Crystal	Symmetry	Case	observed	Theory	Remark	Result
1T-titanium diselenide	-	spin-unpolarized	TiSe2 (P-3m1): cohesive energy = 4.49 eV per atom (heats of formation); TiSe2 (hexagonal, P-3m1): density = 5.26 g/cm³	r2SCAN+rVV10	-	density ρ 5.17 g/cc; cohesive energy (E$_{coh}$) 4.74 eV atom⁻¹; electronic density of states at the Fermi level N(E$_F$) 0.177 per eV per atom
GaMnTi$_2$	#216	-	-	r2SCAN	-	bulk modulus 106 GPa
Fe$_3$NS$_2$	#5	double counting: fixed, bands: pbesol, kelvin: 600	-	PBEsol+DMFT at 600 K with a fixed double counting, paramagnetic	-	E$_g$ (DMFT, paramagnetic) 0.0 eV; maximum single-axis long-lived local moment of the paramagnetic phase from DMFT 2.59 Bohr magnetons; largest DMFT instantaneous local moment m$_{inst}$ along the spin quantisation axis 2.91 Bohr magnetons
NaO$_5$Pb$_3$Pm	#11	-	-	r2SCAN	-	density ρ 7.56 g/cc; energy above the convex hull of competing phases 33 meV per atom
Mg$_2$MoSe$_3$	#2	-	-	r2SCAN+rVV10	-	enthalpy of formation -1.06 eV atom⁻¹
AgCo$_2$O$_4$	#12	-	-	r2SCAN+U	-	volume per atom 10.7 A^3/atom
YScO3	Ibca	-	-	r2SCAN+rVV10	-	modulus of rigidity 74 GPa; Young's modulus (Y) 192 GPa
BBeN$_4$PZn	#82	-	-	r2SCAN	-	volume per atom 8.1 A^3/atom
Cr3Al2Ge	P-3m1	(01-12) surface	-	r2SCAN	-	surface energy γ 1.07 J m⁻²
NdCuMnTe3	Cmcm	-	-	HSE06	4f levels left out	calculated direct band gap 1.11 eV
MnMoSb$_2$	#58	-	-	r2SCAN+rVV10	-	enthalpy of formation -0.07 eV atom⁻¹
IrO$_5$Sr$_2$	#14	-	-	r2SCAN	-	net magnetization 0.00 μ_B/atom
Al$_2$CoCr	#123	-	-	r2SCAN	-	volume per atom 13.0 A^3/atom
AlMn$_4$Ti$_4$	#51	-	-	r2SCAN	-	enthalpy of formation -0.20 eV atom⁻¹
CuO$_5$Sr$_4$	#166	-	-	r2SCAN	-	enthalpy of formation -2.42 eV atom⁻¹
CoRh$_2$Sr$_2$	#164	j: 0.2, double counting: fixed, bands: pbesol, kelvin: 600	-	PBEsol+DMFT at 600 K with J = 0.2 eV and a fixed double counting	-	magnetic-ion PDOS normalized to the total DOS at the poorer DMFT gap edge (0 when the gap is absent or determined by a wide band) 0.00 %